- H interstitial in amorphous In-W-O (In:W = 14:1), 156-atom supercell, sample 4, EF at the CBM, referenced to ½H2: HSE06 (relaxed in HSE06) (remark: a learned potential made the glass; the activation energy is too high, to judge by measurements on In-Ga-Zn oxides) lowest formation energy plus long-range migration barrier (charge +1) -0.29 eV
- hydrogen interstitial (H_i) in amorphous SnO2, 156-atom supercell, sample 1, EF at the CBM, referenced to ½H2: DD-PBE0 (remark: a learned potential made the glass; the activation energy is too high, to judge by measurements on In-Ga-Zn oxides) lowest formation energy plus long-range migration barrier (charge +1) -0.11 eV